Simulation summary

Calculations on Ni3Al4 (space group C2/m, no. 12) with PBEsol yield a V/N of 14.0 Å³/atom. With PBE+D3(BJ), we obtain for SnMgO2 (space group Pm, no. 6) (at 16 GPa) a calculated lowest direct bandgap of 0.783 eV. Calculations on cubic double perovskite ScPb2SbO6 with r2SCAN yield a hole effective mass (harmonic mean over directions) of 0.609 m0. Calculations on TaVC2 (space group R-3m, no. 166) with revPBE yield a DOS within ~0.2 eV of EF of 0.418 states/eV per atom and a ⟨vF⟩ of 4.829 10⁵ m/s. Calculations on ThHf2O6 (space group P-31m) with PBEsol (remark: doubtful: two programs disagree under PBEsol) yield an electron band mass of 2.09 m0. With r2SCAN, we obtain for Ru5Pt3 (space group P-6m2, no. 187) (-2% biaxial strain in the (0001) plane) a length of lattice vector a of 2.671 Å, a cell length c of 18.02 Å, a crystal density of 16.27 g cm⁻³, a mean distance to the closest neighbouring atom of 2.633 Å, a shortest bond length from Ru to its first coordination sphere of 2.598 Å and a maximum first-shell Ru–neighbour separation r_max of 2.764 Å. Calculations on zirconium titanate (space group P2_1/c, no. 14) with PBEsol yield a V/N of 11.5 Å³/atom. With r²SCAN+D4, we obtain for MgZn4O5 (space group C2/m, no. 12) (-1% biaxial strain in the (001) plane) an electron band mass of 0.25 m0. Calculations on Ba2TiTaO6 (space group P4/mmm, no. 123) (-2% biaxial strain in the (001) plane) with r2SCAN yield a DOS within ~0.2 eV of EF of 0.213 states/eV per atom. Calculations on Sr3CdF8 (space group Pm-3m, no. 221) (on the lattice of Ca3CdF8) with PBE yield a static dielectric constant of 5.9. Calculations on Ga2Al2SbAs3 (space group Cm, no. 8) (+2.25% biaxial strain in the (010) plane, other dimensions held) with PBE (remark: doubtful: the gap is so narrow that the bands may be crossed or inverted) yield a calculated lowest direct bandgap of 0.118 eV. Calculations on IrNiSi (space group F-43m, no. 216) with PBE yield a V/N of 14.3 Å³/atom. With PBEsol+D3, we obtain for Cu2SbBr (space group P3m1, no. 156) (on the lattice of Cu2AsBr) a calculated energy band gap of 0.00 eV. Calculations on ScCuSTe (space group Pmm2) (-2% uniaxial strain along [001]) with r2SCAN yield a softest optical mode frequency at q = 0 (negative if unstable) of 68.19 cm^-1. With PBEsol, we obtain for PbZnSSe (space group P4/mmm, no. 123) an incompressibility of 63 GPa. Calculations on Sr2HfSnO6 (space group Fm-3m, no. 225) with GW (G0W0@PBE) yield a calculated energy band gap of 5.67 eV.